With r²SCAN+rVV10, we obtain for Pd(111) on LaAlO3(11−20) (rhombohedral perovskite structure) a spacing of 1.90 Å.